Calculated properties

| Compound | Case | Functional | Remark | Core-level C 1s binding-energy shift (relative to C bonded to 3 H and N in gaseous In(NMe2)3) [eV] |
|---|---|---|---|---|
| (0001)-oriented wurtzite-phase ZnO, surface-hydroxylated to 5.6 bridging OH groups/nm² | C atom (in C2H7InNO; bonded to 3 H and N; one of 2 alike) of the adsorbed product of the step O-In(NMe2)2* + H2O → O-In(NMe2)(OH)* + HNMe2 (earlier: In(NMe2)3 monomer binds at O-H and loses NMe2 as HNMe2), coverage 0.92 per nm² | PBEsol ΔSCF on r2SCAN+rVV10 geometries | not checked against measurements; the slab has an unscreened polarization field; the product may have lower forms | -2.17 |